{"formula": "CuGa2 on SiGe(110)", "xc": "r2SCAN with HSE06 band edges", "remark": "this method failed its lab check", "Schottky barrier Φ_n [eV]": 0.88, "Schottky barrier Φ_p [eV]": 0.15}
{"formula": "NbRh/c-BN (001)", "xc": "r2SCAN with HSE06 band edges", "remark": "this method failed its lab check", "Schottky barrier Φ_n [eV]": 3.18, "Schottky barrier Φ_p [eV]": 2.60}
{"formula": "Zr2Se (100) contact on La2Hf2O7 (110)", "xc": "r2SCAN+rVV10 with HSE06 band edges", "remark": "this method failed a lab check: a barrier's change between two metals on one substrate", "Schottky barrier Φ_n [eV]": 1.91, "Schottky barrier Φ_p [eV]": 4.00}
{"formula": "I4/mmm WSi2(001) on R3m InGaZnO4(11-20)", "xc": "r2SCAN+rVV10 with HSE06 band edges", "remark": "this method failed a lab check: a barrier's change between two metals on one substrate", "Schottky barrier Φ_n [eV]": -0.26, "Schottky barrier Φ_p [eV]": 3.25}
{"formula": "TaSe2/ML phosphorene junction", "xc": "r2SCAN+rVV10 with HSE06 band edges", "remark": "this method failed a lab check: a barrier's change between two contacts, against spectra", "Schottky barrier Φ_n [eV]": 1.301, "Schottky barrier Φ_p [eV]": 0.216}
{"formula": "NdSb (100) contact on AlInN2 (010) [wurtzite (10-10)]", "xc": "r2SCAN+rVV10 with HSE06 band edges", "remark": "this method failed a lab check: a barrier's change between two metals on one substrate; 4f levels left out", "Schottky barrier Φ_n [eV]": 0.67, "Schottky barrier Φ_p [eV]": 1.85}
{"formula": "HfSi2/Si (111), with Ti segregated at the interface", "xc": "r2SCAN with HSE06 band edges", "remark": "this method failed its lab check", "Schottky barrier Φ_n [eV]": 0.42, "Schottky barrier Φ_p [eV]": 0.70}
{"formula": "VPd3 on ZnO(0001)", "xc": "r2SCAN with HSE06 band edges", "remark": "this method failed its lab check", "Schottky barrier Φ_n [eV]": -0.79, "Schottky barrier Φ_p [eV]": 3.29}
{"formula": "HfOs/AlN (000-1)", "xc": "r2SCAN with HSE06 band edges", "remark": "this method failed its lab check", "Schottky barrier Φ_n [eV]": 2.55, "Schottky barrier Φ_p [eV]": 3.06}
{"formula": "Ni3P (100) contact on MnO2 (100)", "xc": "r2SCAN+rVV10 with HSE06 band edges", "remark": "this method failed a lab check: a barrier's change between two metals on one substrate", "Schottky barrier Φ_n [eV]": 0.45, "Schottky barrier Φ_p [eV]": 1.33}
{"formula": "NbCrN on AlGaAs2(110)", "xc": "r2SCAN with HSE06 band edges", "remark": "this method failed its lab check", "Schottky barrier Φ_n [eV]": 0.85, "Schottky barrier Φ_p [eV]": 0.89}
{"formula": "Ga/Ge (110)", "xc": "r2SCAN with HSE06 band edges", "Schottky barrier Φ_n [eV]": 0.73, "Schottky barrier Φ_p [eV]": -0.08}
{"formula": "WB/GaSb (001)", "xc": "r2SCAN with HSE06 band edges", "remark": "this method failed its lab check", "Schottky barrier Φ_n [eV]": 0.31, "Schottky barrier Φ_p [eV]": 0.23}
{"formula": "Ag (001) on top of α-cristobalite-structured SiO2 (001)", "experiment": "Ag on SiO2 (amorphous): Schottky barrier for electrons = 4.1 eV (film, MOS capacitance-voltage)", "xc": "r2SCAN+rVV10 with HSE06 band edges", "Schottky barrier Φ_n [eV]": 3.53}
{"formula": "TaNi2/GaAs (001)", "xc": "r2SCAN with HSE06 band edges", "remark": "this method failed its lab check", "Schottky barrier Φ_n [eV]": 0.74, "Schottky barrier Φ_p [eV]": 0.49}
{"formula": "LaRh3/ZnTe (001)", "xc": "r2SCAN with HSE06 band edges", "remark": "this method failed its lab check", "Schottky barrier Φ_n [eV]": 0.38, "Schottky barrier Φ_p [eV]": 1.58}